Relaxed structures from a DFT study of F at the coincidence interface of Cu(111) with Al-terminated α-Al2O3(0001)

They can include metastable forms and reference structures, such as a clean host or a free molecule. Learned potentials proposed many of the starting structures, and made any amorphous part.

A slab (Al32Cu95FO48), relaxed in r2SCAN with the first 29 atoms held:
176
Lattice="8.8491 2.1896 0 -6.3208 6.5688 0 0 0 36.88" pbc="T T F"
O 0.33 1.472 13.375
O -2.054 2.278 13.415
O 4.767 2.576 13.393
O 2.378 3.343 13.393
O -0.175 3.919 13.4
O -2.837 4.761 13.4
O 4.237 5.027 13.393
O -5.208 5.547 13.375
O 1.584 5.838 13.415
O -0.777 6.645 13.4
O -3.318 7.209 13.415
O 1.09 8.306 13.375
Al 1.89 1.812 13.943
Al 6.336 2.918 13.943
Al -1.263 5.108 13.944
Al 3.155 6.215 13.943
Cu -2.489 2.88 16.008
Cu 0.013 2.957 16.011
Cu -3.764 5.079 16.011
Cu 1.28 5.161 16.008
Cu -2.579 7.284 16.008
Cu -0.038 7.289 16.011
Cu 1.235 0.764 16.216
Cu 2.517 2.939 16.158
Cu 5.047 2.898 16.158
Cu 7.571 2.875 16.216
Cu 3.818 5.109 16.158
Cu 2.575 7.307 16.216
Cu -1.263 5.108 16.338
Al -3.159 3.284 6.5
Al 1.266 4.379 6.498
Al -6.319 6.568 6.5
Al -1.895 7.663 6.5
O -1.109 1.205 6.765
O 3.316 2.3 6.766
O 0.777 2.816 6.766
O -1.56 3.643 6.767
O 5.201 3.909 6.766
O -4.269 4.489 6.766
O 2.864 4.737 6.766
O 0.156 5.583 6.767
O -2.383 6.099 6.767
O -4.72 6.927 6.765
O 2.041 7.194 6.765
O -0.297 8.021 6.766
Al 1.898 1.824 7.717
Al 6.322 2.919 7.717
Al -1.263 5.108 7.719
Al 3.162 6.203 7.717
Al -0.631 2.554 7.954
Al 3.794 3.649 7.954
Al -3.791 5.838 7.954
Al 0.633 6.933 7.954
O 2.886 0.793 8.973
O 0.511 1.485 8.971
O 7.309 1.888 8.971
O 4.935 2.58 8.974
O 2.298 3.195 8.974
O -0.277 4.077 8.975
O 6.721 4.29 8.973
O -2.649 4.77 8.975
O 4.149 5.171 8.974
O 1.775 5.863 8.974
O -0.863 6.478 8.975
O 3.561 7.573 8.971
Al -3.159 3.284 9.878
Al 1.265 4.378 9.878
Al -6.319 6.568 9.872
Al -1.894 7.663 9.878
Al 1.899 1.825 10.302
Al 6.32 2.919 10.302
Al -1.263 5.108 10.305
Al 3.162 6.201 10.302
O -0.982 1.035 11.193
O 3.445 2.126 11.203
O 0.86 3.013 11.195
O -1.775 3.619 11.204
O 5.287 4.108 11.203
O -4.139 4.317 11.195
O 2.65 4.712 11.203
O 0.284 5.409 11.204
O -2.297 6.297 11.204
O -4.931 6.902 11.193
O 2.124 7.388 11.193
O -0.51 7.995 11.195
Al -0.633 2.554 12.204
Al 3.794 3.649 12.213
Al -3.79 5.84 12.204
Al 0.634 6.931 12.204
Al -6.319 6.568 12.437
Al 4.432 1.099 12.451
Al 1.267 4.37 12.451
Al 5.683 5.476 12.451
Cu -1.249 2.213 18.142
Cu -3.774 6.54 18.142
Cu 1.236 6.563 18.143
Cu 1.248 2.204 18.186
Cu 3.778 2.18 18.158
Cu 6.316 2.163 18.185
Cu -2.558 4.338 18.184
Cu 0.049 4.368 18.185
Cu 2.533 4.393 18.159
Cu 5.071 4.364 18.16
Cu -1.279 6.609 18.186
Cu 3.817 6.571 18.187
Cu 2.53 8.755 18.233
Cu 2.524 1.441 20.212
Cu -0.002 1.459 20.245
Cu 5.049 1.46 20.242
Cu -1.26 3.644 20.225
Cu 1.277 3.641 20.245
Cu 3.791 3.639 20.222
Cu 6.331 3.64 20.215
Cu -5.049 5.827 20.245
Cu -2.526 5.823 20.223
Cu -0.006 5.83 20.225
Cu 2.522 5.837 20.215
Cu 5.051 5.816 20.244
Cu 1.259 8.013 20.244
Cu 1.263 0.72 22.3
Cu -2.527 2.906 22.295
Cu -0.004 2.914 22.297
Cu 2.529 2.902 22.295
Cu 5.054 2.915 22.29
Cu 7.581 2.91 22.3
Cu -3.79 5.095 22.295
Cu -1.267 5.098 22.302
Cu 1.259 5.103 22.295
Cu 3.783 5.098 22.293
Cu -2.535 7.285 22.288
Cu -0.008 7.285 22.294
Cu 2.525 7.286 22.303
Cu -1.265 2.175 24.37
Cu 1.254 2.179 24.36
Cu 3.793 2.176 24.354
Cu 6.311 2.176 24.351
Cu -2.531 4.363 24.366
Cu -0.006 4.367 24.37
Cu 2.519 4.362 24.355
Cu 5.048 4.37 24.355
Cu -3.799 6.552 24.359
Cu -1.276 6.558 24.363
Cu 1.251 6.561 24.365
Cu 3.792 6.557 24.36
Cu 2.523 8.747 24.362
Cu 0 1.436 26.44
Cu 2.525 1.444 26.399
Cu 5.062 1.442 26.434
Cu -1.27 3.618 26.435
Cu 1.252 3.626 26.434
Cu 3.787 3.628 26.415
Cu 6.303 3.624 26.412
Cu -5.066 5.825 26.433
Cu -2.543 5.812 26.418
Cu -0.016 5.828 26.422
Cu 2.52 5.821 26.393
Cu 5.051 5.823 26.428
Cu 1.252 8.018 26.421
Cu 3.789 5.116 28.445
Cu -2.507 7.23 28.435
Cu 1.261 0.71 28.507
Cu -2.54 2.912 28.482
Cu -0.024 2.888 28.515
Cu 2.499 2.923 28.469
Cu 5.019 2.853 28.508
Cu 7.594 2.888 28.47
Cu -3.805 5.102 28.509
Cu -1.273 5.075 28.464
Cu 1.23 5.096 28.453
Cu 0.022 7.266 28.529
Cu 2.517 7.298 28.475
Cu 2.707 1.482 30.324
Cu 6.303 3.614 30.345
Cu 2.476 5.844 30.349
Cu 3.843 3.672 30.463
F 3.058 4.799 31.828

A slab (Al32Cu95FO48), relaxed in r2SCAN with the first 29 atoms held:
176
Lattice="8.8491 2.1896 0 -6.3208 6.5688 0 0 0 36.88" pbc="T T F"
O 0.33 1.472 13.375
O -2.054 2.278 13.415
O 4.767 2.576 13.393
O 2.378 3.343 13.393
O -0.175 3.919 13.4
O -2.837 4.761 13.4
O 4.237 5.027 13.393
O -5.208 5.547 13.375
O 1.584 5.838 13.415
O -0.777 6.645 13.4
O -3.318 7.209 13.415
O 1.09 8.306 13.375
Al 1.89 1.812 13.943
Al 6.336 2.918 13.943
Al -1.263 5.108 13.944
Al 3.155 6.215 13.943
Cu -2.489 2.88 16.008
Cu 0.013 2.957 16.011
Cu -3.764 5.079 16.011
Cu 1.28 5.161 16.008
Cu -2.579 7.284 16.008
Cu -0.038 7.289 16.011
Cu 1.235 0.764 16.216
Cu 2.517 2.939 16.158
Cu 5.047 2.898 16.158
Cu 7.571 2.875 16.216
Cu 3.818 5.109 16.158
Cu 2.575 7.307 16.216
Cu -1.263 5.108 16.338
Al -3.159 3.283 6.497
Al 1.266 4.379 6.497
Al -6.319 6.568 6.5
Al -1.895 7.663 6.497
O -1.109 1.205 6.763
O 3.316 2.299 6.764
O 0.777 2.816 6.764
O -1.561 3.643 6.765
O 5.201 3.91 6.764
O -4.268 4.488 6.764
O 2.864 4.737 6.764
O 0.155 5.583 6.765
O -2.383 6.099 6.765
O -4.72 6.927 6.763
O 2.041 7.193 6.763
O -0.297 8.021 6.764
Al 1.898 1.824 7.716
Al 6.322 2.919 7.716
Al -1.263 5.108 7.718
Al 3.162 6.203 7.716
Al -0.631 2.554 7.952
Al 3.794 3.649 7.952
Al -3.791 5.838 7.952
Al 0.633 6.933 7.952
O 2.886 0.793 8.972
O 0.511 1.485 8.969
O 7.309 1.888 8.969
O 4.935 2.58 8.973
O 2.298 3.194 8.973
O -0.277 4.077 8.974
O 6.721 4.29 8.972
O -2.649 4.77 8.974
O 4.149 5.171 8.973
O 1.775 5.863 8.972
O -0.863 6.478 8.974
O 3.561 7.573 8.97
Al -3.159 3.284 9.877
Al 1.265 4.378 9.877
Al -6.319 6.568 9.871
Al -1.894 7.663 9.877
Al 1.899 1.825 10.301
Al 6.321 2.919 10.301
Al -1.263 5.108 10.304
Al 3.162 6.201 10.301
O -0.982 1.035 11.193
O 3.445 2.126 11.203
O 0.86 3.013 11.194
O -1.775 3.619 11.203
O 5.287 4.108 11.203
O -4.139 4.317 11.195
O 2.65 4.712 11.203
O 0.284 5.409 11.203
O -2.296 6.297 11.203
O -4.931 6.902 11.193
O 2.124 7.388 11.193
O -0.509 7.995 11.195
Al -0.633 2.554 12.203
Al 3.794 3.648 12.213
Al -3.79 5.84 12.203
Al 0.634 6.931 12.204
Al -6.319 6.568 12.437
Al 4.433 1.099 12.45
Al 1.267 4.37 12.45
Al 5.683 5.476 12.45
Cu -1.252 2.21 18.143
Cu -3.777 6.537 18.141
Cu 1.233 6.561 18.143
Cu 1.245 2.201 18.183
Cu 3.775 2.177 18.158
Cu 6.314 2.161 18.186
Cu -2.56 4.336 18.184
Cu 0.044 4.367 18.185
Cu 2.529 4.39 18.158
Cu 5.069 4.362 18.16
Cu -1.283 6.607 18.186
Cu 3.814 6.568 18.185
Cu 2.526 8.752 18.234
Cu 2.516 1.436 20.209
Cu -0.009 1.453 20.244
Cu 5.043 1.456 20.244
Cu -1.267 3.641 20.225
Cu 1.271 3.636 20.239
Cu 3.788 3.635 20.217
Cu 6.326 3.636 20.216
Cu -5.054 5.819 20.244
Cu -2.534 5.817 20.224
Cu -0.015 5.826 20.224
Cu 2.516 5.834 20.214
Cu 5.046 5.813 20.246
Cu 1.252 8.008 20.248
Cu 1.252 0.708 22.296
Cu -2.535 2.901 22.296
Cu -0.011 2.909 22.291
Cu 2.521 2.898 22.284
Cu 5.049 2.908 22.291
Cu 7.574 2.904 22.304
Cu -3.8 5.086 22.303
Cu -1.279 5.09 22.304
Cu 1.249 5.097 22.287
Cu 3.774 5.089 22.29
Cu -2.547 7.275 22.284
Cu -0.018 7.276 22.299
Cu 2.517 7.278 22.304
Cu 1.247 2.169 24.339
Cu 3.778 2.165 24.337
Cu 2.504 4.356 24.346
Cu -1.27 2.177 24.362
Cu 6.303 2.161 24.358
Cu -2.546 4.353 24.382
Cu -0.018 4.363 24.361
Cu 5.04 4.362 24.352
Cu -3.813 6.541 24.366
Cu -1.295 6.547 24.364
Cu 3.78 6.538 24.364
Cu 1.246 6.551 24.369
Cu 2.508 8.737 24.369
Cu -0.008 1.444 26.424
Cu 2.509 1.43 26.392
Cu 5.021 1.425 26.415
Cu -1.269 3.624 26.45
Cu 1.232 3.61 26.413
Cu 3.766 3.622 26.389
Cu 6.323 3.624 26.386
Cu -5.085 5.785 26.413
Cu -2.566 5.814 26.448
Cu -0.038 5.829 26.408
Cu 2.513 5.797 26.416
Cu 1.244 8.006 26.449
Cu 5.039 5.787 26.452
Cu 1.236 0.617 28.415
Cu 2.52 2.871 28.418
Cu 5.071 2.898 28.373
Cu 1.182 5.131 28.403
Cu -2.519 2.892 28.499
Cu 7.616 2.901 28.505
Cu -3.812 5.05 28.478
Cu -1.302 5.1 28.475
Cu 3.768 5.067 28.542
Cu 2.501 7.232 28.497
Cu -0.039 7.297 28.498
Cu -0.016 2.898 28.591
Cu -2.574 7.276 28.553
Cu 1.465 1.947 30.344
Cu 2.199 4.277 30.326
Cu 3.858 2.47 30.443
Cu 6.242 3.529 30.351
F 5.178 2.883 31.789
